DFT results

amorphous InGaZnO4, O atom (bonded to 1 In, 1 Ga and 1 Zn; 3.30 Å from the defect) at an O vacancy holding one H (charge +1; as H on metal; the missing O was bonded to 2 In and 1 Ga; nearest metals Ga at 1.8 Å, In at 2.2 Å, In at 3.0 Å, Ga at 3.7 Å and Ga at 3.7 Å) by r2SCAN meta-GGA (remark: such values missed their lab check; a learned potential made the glass) -> NQCC C_Q for ¹⁷O 4.86 MHz, asymmetry ηQ of the quadrupole coupling tensor 0.62